{"compound": "Au4Mg2SiGeS6Se2", "space_group": "Cm", "method": "DFT-LDA", "remark": "doubtful: it includes the strain energy of another functional's geometry", "Au2MgSiS3Se–Au2MgGeS3Se mixing energy (Cm endmembers as reference) [meV per atom]": 0.362}